Calculated properties

At the DFT (PBEsol) level, Fe3Mn3HfSiGe5 [P2] shows an average volume per atom of 13.1 Å³/atom.